Calculated properties

Ca6PtTe2 (space group P-62m) was studied in r2SCAN+rVV10, where its Vzz(Te) equals -3.85 ×10²¹ V/m² and its EFG asymmetry (Te) equals 0.14.
TlTbSe2 (space group R-3m) was studied in r2SCAN+rVV10, where its E(VB) − E(VB−1) equals 1.01 eV.
Within r2SCAN+rVV10 shifted to the HSE06 gap, ZnLi2SiTe4 (space group I-4, #82) is found to have a no(589 nm) of 2.75 and a nc(589 nm) of 2.81.
Within r2SCAN shifted to the HSE06 gap, Sn2HfRa3O9 (space group P-3m1, #164) is found to have a static refractive index n(0) of 2.02, a high-frequency dielectric constant of 4.09, an index of refraction at 589 nm of 2.06, a birefringence Δn at long wavelengths of 0.001, a birefringence (λ = 589 nm) of 0.002 and an Abbe no. of 37.